Simulation summary

CoRhTa (P6₃/mmc, hexagonal), +1.5% biaxial strain parallel to (0001) | MACE-MPA-0 (machine-learned potential) | volume 14 Å³/atom
ordered AlW₀.₅Mo₀.₅ (Fm-3m, cubic) | PET-MAD-S 1.6 (machine-learned potential) | formation energy 0.2 eV/atom